Simulation summary

Formula, Symmetry, Case, Functional, Specific surface energy [J/m2]
ZnCdO2, P4/mmm, "(110)-oriented surface, 6.9 Å thick layer", PBEsol+D4, 0.78